First-principles data

Crystal, Symmetry, Case, Theory, Longest distance from Ca to its first shell of neighbours [Å], Change in volume [%]
CaCuOS, No. 47, at p = 15 GPa, DFT-PBE, 2.676, -15.21